Simulation summary

cubic CaF2, Sn_Ca center, best-case growth conditions for incorporation, μ_Sn = 0 eV and μ_Ca = -5.46 eV with the elemental standard states as zero by r²SCAN with HSE06 band edges (remark: not checked against measurements) => formation energy with Fermi level at valence band top (charge +2) -7.96 eV, formation energy with Fermi level at valence band top (charge +1) -3.48 eV, formation energy with Fermi level at valence band top (charge 0) 0.62 eV, formation energy with Fermi level at valence band top (charge -1) 9.08 eV, formation energy with Fermi level at valence band top (charge -2) 17.15 eV, formation energy with Fermi level in mid gap 0.62 eV
amorphous multicomponent oxide with In, Ga and Zn cations in a mole ratio of 3:1:1, In atom (bonded to 6 O; to 5 O without the defect; 2.77 Å from the defect) at interstitial H (charge -1; as a hydroxyl; nearest metals In at 2.7 Å, In at 2.8 Å, In at 2.9 Å, Ga at 2.9 Å and Zn at 3.1 Å) by LAK on r²SCAN geometries (remark: such values missed their lab check, which had only other elements; a learned potential made the glass; it may ionize in a larger cell; metals trap two of the electrons, and in HSE06 such forms are almost never as stable as charge +1; includes a lasting rearrangement of the glass) => quadrupole coupling C_Q of ¹¹⁵In -171 MHz
oxygen interstitial (O_i) in a-In-Ga-Zn-O with In:Ga:Zn = 1:3:2, charge 0, as a peroxide ion, with O bonded to Ga at 1.87 Å, Zn at 2.13 Å, In at 2.46 Å, and O bonded to In at 2.18 Å, In at 2.26 Å by r2SCAN (remark: a learned potential made the glass) => O-O bond length 1.503 Å, highest harmonic wavenumber of the defect's atoms, with the host held 844 cm-1, mean Bader charge of that O -0.71 e
CH3C(CH)CH3* on Al-terminated Al3Ti(110) by optB88-vdW//rev-vdW-DF2 (remark: the same calculation in rev-vdW-DF2 missed its lab check) => formation energy (against CH4(g) and H2(g)) 3.00 eV
intralayer Se interstitial in freestanding monolayer 2H-WSe2 under 4% biaxial tensile strain by dielectric-dependent range-separated hybrid r²SCAN (remark: the same atoms are lower as another defect; such values missed their lab check) => transition level above valence band (+1/0) 0.71 eV, transition level below conduction band (+1/0) 1.25 eV, transition level relative to the vacuum level (+1/0) -5.14 eV, transition level above valence band (0/-1) 1.83 eV, transition level below conduction band (0/-1) 0.12 eV, transition level relative to the vacuum level (0/-1) -4.02 eV
gas-phase ion-pair formation e⁻ + BH2(iPr) → BH(iPr)⁺ (rearranged) + H⁻ + e⁻ by CCSD(T)//ωB97X-D3(BJ) (remark: not checked against measurements) => thermochemical threshold energy at 0 K 10.40 eV
Sc-Ta co-doped Pbcn Hf0.5Zr0.5O2 (3.12 cat.% Sc, 3.12 cat.% Ta), σ = 0, single SQS configuration, Hf15Zr15ScTaO64 by HSE06 on r²SCAN+rVV10 geometries (remark: not checked against measurements) => theoretical band gap (counting any defect levels) 5.9 eV
alpha-GeTe [R3m], Bi on Te's site, with the pure elements as reservoirs by HSE06 (remark: not checked against measurements) => formation energy with Fermi level in mid gap 0.69 eV, most stable charge with Fermi level in mid gap -1 e, formation energy with Fermi level at valence band top (charge -1) 1.05 eV
amorphous Si3N4 surface with 4.3 NH2 nm⁻² and 4.3 NH nm⁻², reaction aniline → NHPh* + H* (by N-H scission, opening one of the surface's Si-N bonds), 1.16 nm² surface unit cell, gas-phase pressure of 10 Pa by transition-state theory on rev-vdW-DF2//r²SCAN+rVV10 (remark: this method missed its lab check on sticking probabilities; its edge-sharing tetrahedra may be unusually reactive; one patch of a glass that a learned potential made; the adsorbed and transition states count from slightly different forms of the surface; the product can fall back, so it assumes a further step that takes 1 s; the slab has a lower form) => log10 of the net rate per site in s⁻¹, ignoring competing reactions (150 °C) -9.3, log10 of the net rate per site in s⁻¹, ignoring competing reactions (250 °C) -8.6, log10 of the net rate per site in s⁻¹, ignoring competing reactions (350 °C) -9.4, log10 of the net rate per site in s⁻¹, ignoring competing reactions (450 °C) -9.9
CsCl-type NiAl(110) / about 10 Å of melt-quenched Ti2ON / CsCl-type NiAl(110) junction, most stable of 3 small samples, stacking sequence given bottom to top, close-packed rows aligned by r²SCAN + Landauer transport (remark: this method missed its lab check on sharp joins of pure metals; a learned potential made the glass) => specific resistance 4.36 fΩ m², mean electron reflection probability 81.9 %, Landauer conductance per area 0.1876 ×10¹⁵ S/m²
amorphous multicomponent oxide with In, Ga and Zn cations in a mole ratio of 2:1:1, In atom (neighbours O at 2.05, 2.13, 2.26, 2.28 and 2.40 Å; H at 1.83 Å; nearest metal Ga at 3.05 Å; 1.83 Å from the defect) at an O vacancy holding one H (charge +1; as H on metal; the missing O was bonded to 3 In and 1 Zn; nearest metals In at 1.9 Å, In at 2.2 Å, In at 2.3 Å, Ga at 3.5 Å and Zn at 3.5 Å) by HSE06 on r²SCAN geometries (remark: such values missed their lab check, which had only other elements; a learned potential made the glass; includes a lasting rearrangement of the glass) => quadrupole coupling C_Q of ¹¹⁵In -299 MHz, field-gradient asymmetry η 0.84
the gas-phase dissociative ionization e⁻ + Zr(vinyl)4 → Zr(vinyl)3⁺ (rearranged) + C2H3 + 2 e⁻ by B2GP-PLYP-D3(BJ)//ωB97X-D3(BJ) (remark: not checked against measurements) => thermochemical threshold energy at 0 K 9.05 eV
ZnGaInO4 [P2/m], W_In-V_Ga complex, Ga and Zn ordered in rows, charge +1, spin 1/2, on the In site with 6 O at a mean 2.19 Å, about C1 symmetry, nucleus: O with 2 Ga at 1.88 to 1.91 Å and 1 Zn at 2.00 Å, 2.59 Å from the atom with the most spin by r²SCAN on HSE06 geometries (remark: not fully relaxed) => quadrupole coupling eQVzz/h of ¹⁷O 4.70 MHz, net spin on the atom (in its Voronoi cell) 0.043 electrons
cubic Sc2O3 [Ia-3], B diffusing interstitially, path: the lowest for long-range travel, charge +3 by HSE06 (remark: a rival form or path lies close; not checked against measurements) => migration volume (positive if pressure raises the barrier) -2.0 Å³, slope of the migration barrier with tensile biaxial strain in the (001) plane (minimum over orientations) -77 meV/%, slope of the migration barrier with tensile biaxial strain in the (001) plane (maximum over orientations) 109 meV/%, slope of the migration barrier with tensile strain under uniaxial stress along [110] (minimum over orientations) -38 meV/%, slope of the migration barrier with tensile strain under uniaxial stress along [110] (maximum over orientations) 107 meV/%
HfF4(100) with a single HfF4 unit added, reaction HfCl* + F* + SiCl4(g) → HfCl2* + SiFCl3(g) at the added Hf atom (originally bonded to 6 F), lateral cell area of 1.52 nm² by RPBE//r²SCAN+rVV10 (remark: not checked against measurements) => reaction energy of the ligand's uptake 0.41 eV
amorphous In-Ga-Zn oxide (In:Ga:Zn = 1:3:6), O atom (bonded to 1 Ga and 3 Zn; 3.85 Å from the defect) at interstitial H (charge -1; as H on metal; nearest metals Zn at 1.6 Å, Zn at 1.7 Å, Ga at 2.3 Å, Zn at 2.8 Å and In at 3.1 Å) by r2SCAN (remark: such values missed their lab check; a learned potential made the glass; usually not the lowest form at this charge) => quadrupole coupling C_Q of ¹⁷O 2.69 MHz, field-gradient asymmetry η 0.07
gas-phase reaction ReCl6 → ReCl5 + Cl by a collision-limit estimate on r²SCAN-D4//PBE0-D3(BJ) (remark: not checked against measurements; spin-orbit coupling is treated only roughly) => log10 of an upper bound on the high-pressure rate constant in s⁻¹ (200 °C) -1.3, log10 of an upper bound on the high-pressure rate constant in s⁻¹ (300 °C) 2.0, log10 of an upper bound on the high-pressure rate constant in s⁻¹ (400 °C) 4.2
the Ni vacancy on Ni/Si-terminated δ-Ni2Si(001), ideal cut, lowest-energy termination by RPBE (remark: the same calculation in r2SCAN missed its lab check on pure metals' adatoms; a lower form of the defect may exist; this ideal face wouldn't be stable in equilibrium) => migration barrier (along [010]) 0.64 eV, activation energy of diffusion, formation plus migration (along [010], stoichiometric crystal at 300 °C) 1.06 eV
Al(CH3)Br2(a) → Al(CH3)Br(a) + Br(a) on Al3Sc(111)-Al/Sc by optB88-vdW//rev-vdW-DF2 (remark: this method puts whole depositions too far uphill) => reaction energy (each species adsorbed separately) -0.17 eV
gaseous CHCl2I⁻, doublet, in loosely held pieces, anion of: dichloroiodomethane by ωB97X-D3(BJ) => zero-point energy 0.441 eV, lowest harmonic wavenumber 33 cm-1, highest harmonic wavenumber 3082 cm-1
In-site Al with added H close to the a-Al2O3/a-In3GaZn2O8 interface, depth in a-Al2O3 = 0.1 Å, relative to interface 1 by HISS (remark: one site in one model; its depth differs with its charge; not checked against measurements) => binding energy (positive if bound) relative to a free H atom (charge +2 before and after) 4.05 eV, binding energy (positive if bound) relative to a free H atom (Fermi level at the VBM of amorphous In3GaZn2O8) 5.68 eV
polar Pca2₁ HfO2 containing Nd on 6.25% of cation sites together with compensating O-site vacancies on 1.56% of O sites, Hf30Nd2O63 SQS (one configuration), (111) film, in-plane strain +2% biaxial, single domain, long axis labelled 1, polarization axis labelled 3 with its sense taken from the fluorite parent by LDA (remark: not checked against measurements) => elastic constant C11 333 GPa, elastic constant C22 371 GPa, elastic constant C33 367 GPa, elastic constant C23 117 GPa, elastic constant C13 99 GPa, elastic constant C12 124 GPa
4H-SiC/SiO2 heterostructure formed on the polar faces (model no. 4), regular C-C bond (charge +2; 1.2 Å into the 4H-SiC from the interface at the Si face (0001) of 4H-SiC; nearest its centre are C at 0.8 Å, C at 0.8 Å and C at 2.0 Å) in a stack by PBEsol on HSE06 geometries (remark: atoms' shifts narrowly missed their lab check; one small model of the interface; a bond of the stack has broken) => initial-state C 1s binding-energy shift caused by the defect (one atom 3.2 Å from the defect's centre) 0.73 eV, initial-state C 1s binding-energy shift caused by the defect (one atom 3.3 Å from the defect's centre) 0.97 eV, initial-state O 1s binding-energy shift caused by the defect (one atom 3.3 Å from the defect's centre) 1.02 eV, initial-state Si 2p binding-energy shift caused by the defect (mean over 2 atoms 3.7 Å from the defect's centre) 0.82 eV
HCOO* → CO2* + H* on Mo(321) by rev-vdW-DF2 => C-H distance in the transition state (breaking bond) 1.56 Å, magnitude of the transition state's imaginary frequency (rigid slab) 935 cm-1, net Bader charge on the adsorbate in the transition state -1.47 e, zero-point correction to the forward barrier -0.21 eV